Simulation summary

crystal	system	method	remark	result
wet-etch step in which HF in water breaks the In-Sb bond of the InSb cluster model InCl2(H2O)-SbH2	3 further explicit waters, etchant at 1 mol/L, a path on which the metal first binds the new group	ωB97M-V/SMD//B3LYP-D4	this method missed its lab check; the vibrations don't confirm a saddle; includes the metal's uptake of water; the metal may hold too few waters	relative electronic energy of TS3 (In-Sb scission, separated reactants set to zero) -3.0 kJ/mol
Si–N bond-breaking reaction between H2PO4⁻ and a cluster mimicking silicon nitride (Si(NH2)2(OH)-NHSiH3) under aqueous conditions	3 further explicit waters, etchant at 1 mol/L, associative path	ωB97M-V/SMD//B3LYP-D4	this method missed its lab check; the vibrations don't confirm a saddle	relative electronic energy of TS3 (Si-N scission, separated reactants set to zero) -67.5 kJ/mol
aqueous cleavage of the Si-O bond of Si(OPO(OH)2)(OSiH3)2-OSiH3 (a cluster model of SiO2) by water (helped by H3PO4)	3 further explicit waters, etchant at 1 mol/L, associative path	ωB97M-V/SMD//B3LYP-D4	this method missed its lab check	relative electronic energy of TS3 (Si-O scission, separated reactants set to zero) -34.9 kJ/mol; electronic energy ΔE of the product complex referenced to the free reactants -53.2 kJ/mol
aqueous cleavage of the Zn-O bond of Zn(OH)(H2O)2-OIn(OH)2(H2O) (a cluster model of an oxide of In, Ga, Zn or Sn, such as IGZO or ITO) by oxalic acid	3 further explicit waters, etchant at 1 mol/L, a path on which the metal first binds the new group	ωB97M-V/SMD//B3LYP-D4	this method missed its lab check; no saddle was found, so a constrained structure stands in for it; includes the metal's uptake of water; the metal may hold too few waters; forms with a further bridge, which can be much lower, were left out	relative electronic energy of TS3 (Zn-O scission, separated reactants set to zero) -136.2 kJ/mol
the aqueous oxidation of the Ge-H bond of GeF3-H by H2O2	3 further explicit waters, etchant at 1 mol/L, multistep oxidation	ωB97M-V/SMD//B3LYP-D4	this method missed its lab check; probably too high, as this functional overestimates saddles with a long O-O bond	electronic energy of the third transition state relative to the separated reactants (H-O forms, Ge-H breaks and O-O breaks) 49.2 kJ/mol
aqueous cleavage of the Sn-O bond of Sn(CH3)(OH)2-OSn(OH)2CH3 (a cluster model of a tin-oxo resist) by HO2⁻ (keeping its O-O bond)	3 further explicit waters, etchant at 1 mol/L, a path on which the metal first binds the new group	ωB97M-V/SMD//B3LYP-D4	this method missed its lab check; no saddle was found, so a constrained structure stands in for it; includes the metal's uptake of water; the metal may hold too few waters; forms with a further bridge, which can be much lower, were left out	relative electronic energy of TS3 (Sn-O scission, separated reactants set to zero) -83.4 kJ/mol
cleavage of the Si–N bond of the silicon nitride cluster model Si(OH)F2-NHSiH3 by HF in aqueous solution	3 further explicit waters, etchant at 1 mol/L, associative path	ωB97M-V/SMD//B3LYP-D4	this method missed its lab check; no saddle was found, so a constrained structure stands in for it	relative electronic energy of TS3 (Si-N scission, separated reactants set to zero) -56.9 kJ/mol
aqueous cleavage of the Si-N bond of Si(NHSiH3)2F-NHSiH3 (a cluster model of silicon nitride) by H2O2 (keeping its O-O bond)	3 further explicit waters, etchant at 1 mol/L, associative path	ωB97M-V/SMD//B3LYP-D4	this method missed its lab check	relative electronic energy of TS3 (Si-N scission, separated reactants set to zero) -21.8 kJ/mol; electronic energy ΔE of the product complex referenced to the free reactants -68.7 kJ/mol